DFT results

Compound  Symmetry  Case  Method  Result  lab value
AlIn3N2As2  P3m1  -  LAK  density of states within about 0.4 eV of the Fermi level 0.169 states/eV per atom  -
tetragonal GeSiO4  No. 113  -  r2SCAN  computed smallest direct gap 3.625 eV  -
rhombohedral indium aluminum oxide InAlO3  No. 155  neutral fluorine at an interstitial site, 40-atom cell  LDA  net spin moment of the cell 1 μB; largest spin moment on one atom 0.555 μB  -
cubic magnesium cadmium oxide MgCd3O4  No. 221  -  PBEsol  bulk modulus 148 GPa  -
monoclinic Al2Cu intermetallic  No. 10  (001) surface plane, 19.6 Å film  PBE  density of states within about 0.2 eV of the Fermi level 0.336 states/eV per atom  -
trigonal W3MoS2Se6  No. 156  antimony on the selenium site (site 6 of 6), 16.7% Sb  PBE+D3(BJ)  lattice constant a 3.233 Å; lattice constant c 25.81 Å; mean distance from the doped site to its 3 nearest neighbours 2.877 Å; change in volume per atom 1.459 %  -
rocksalt ZrC  -  (001) surface plane, 9.4 Å film  PBE  work function 4.0 eV  ZrC (Fm-3m): work function 3.8 eV
Zr4CN3  C2/m  (010) surface, 8.1 Å film  PBEsol  surface energy 3.1 J/m²  -